| Crystal | Case | Theory | Remark | Result |
|---|---|---|---|---|
| H-terminated Si(001)-(2×1) with one subsurface C atom directly below the reaction site | reaction Ge2H6(g) + H* → GeH3* + GeH4(g) (exchange with a surface group; the molecule's Ge atom gives one of its own H atoms to the leaving group, and takes the surface's) at a surface Si atom, 2.36 nm² cell | HSE06-D3(BJ)//r2SCAN+rVV10 | not checked against measurements | activation barrier (from the adsorbed state) 1.66 eV; transition-state energy (relative to the separated reactants) 1.14 eV; reverse barrier (from the adsorbed products) 1.60 eV; overall barrier (largest rise from any state to a later one, desorption included) 1.66 eV |
| methyl-terminated amorphous SiO₂ with residual OH (2.8 Si-CH₃ and 1.4 OH per nm²), a model of SiOCH | reaction C2F3O2* + H* → CF3COOH at a full inhibitor layer of CF3COOH (bound by CF3COOH + OH* → C2O2F3* + H2O; 0.7 per nm²), 1.45 nm² cell | r2SCAN+rVV10 | this method missed its lab check on layers' densities and losses; from a constrained structure, not a true saddle; one patch of a glass that a learned potential made; the products lie above the transition state; the saddle may be that of another motion; the slab may have a lower form | activation barrier 3.95 eV |
| a-Al₂O₃ (7.2 OH/nm²) | reaction SiH3Me → SiH2Me* + H* (SiH3Me = methylsilane), 1.11 nm² cell | ωB97M-V//r2SCAN+rVV10 | r2SCAN+rVV10 missed its lab check on barriers; includes a surface proton's move; one patch of a glass that a learned potential made; the slab has a lower form | activation barrier (from the adsorbed state) 1.13 eV |
| bare C54-phase TiSi₂(001) | reaction AcOH → OAc* + H* (by O-H scission, with further changes of bonds; AcOH = acetic acid), 1.57 nm² cell | r2SCAN+rVV10 | this method missed its lab check on barriers; includes a rearrangement of the surface; other bonds change too; the slab has a lower form | activation barrier (from the adsorbed state) 0.88 eV |